Compound	Symmetry	Method	Calculated widest DOS gap near the Fermi level E$_F$ [eV]	Calculated HOMO-LUMO gap [eV]	Maximum spin magnetic moment on a single atom [μB]
Cs$_3$FeBr$_5$	I4/mcm	hybrid DFT (HSE06)	3.411	3.411	3.618